GaN, H_i–V_Ga center, charge -1, spin 1/2, about C1 symmetry, nucleus: Ga with 4 N at 1.93 to 1.96 Å, 1.93 Å from the atom with the most spin | PBEsol on HSE06 geometries (remark: the isotropic part lacks core polarization) | A_iso(⁶⁹Ga): -75.2 MHz | anisotropic part (A∥ − a_iso)/2 of the ⁶⁹Ga hyperfine interaction: 1.43 MHz